Computed values

According to r2SCAN shifted to the HSE06 gap, triclinic Zn2P2O7 (P-1) has a refractive index at 589 nm (at 24° from a) of 1.67, a refractive index at 589 nm (at 43° from c) of 1.69 and a refractive index at 589 nm (at 37° from b) of 1.70.

At the r2SCAN shifted to the HSE06 gap level, rhombohedral LaCu3S3 (R-3) shows a refractive index at 589 nm (across c) of 3.13 and a refractive index at 589 nm (along c) of 3.43.

At the r2SCAN+U+rVV10 shifted to the HSE06 gap level, trigonal NaMnNpBr6 (P-31c) shows a refractive index at 589 nm (across c) of 1.85 and a refractive index at 589 nm (along c) of 1.81.

At the r2SCAN+rVV10 shifted to the HSE06 gap level, trigonal NaTlAg2Te2 (P-3m1) shows a refractive index at 589 nm (across c) of 3.56 and a refractive index at 589 nm (along c) of 3.30.

At the r2SCAN shifted to the HSE06 gap level, rhombohedral Gd6MoO12 (R-3) shows a refractive index at 589 nm (across c) of 2.23 and a refractive index at 589 nm (along c) of 2.18.

According to r2SCAN+rVV10 shifted to the HSE06 gap, monoclinic Ga3AsTe2Se (Cm) has a refractive index at 589 nm (at 48° from a) of 3.50, a refractive index at 589 nm (along b) of 3.52 and a refractive index at 589 nm (at 39° from c) of 3.54.

At the r2SCAN shifted to the HSE06 gap level, monoclinic Sr2InPuO6 (P21/c) shows a refractive index at 589 nm (at 8° from c) of 2.05, a refractive index at 589 nm (along b) of 2.07 and a refractive index at 589 nm (nearly perpendicular to the bc plane) of 2.08.

According to r2SCAN shifted to the HSE06 gap, rhombohedral Pb4Sn3WO13 (R3m) has a refractive index at 589 nm (across c) of 2.47 and a refractive index at 589 nm (along c) of 2.38.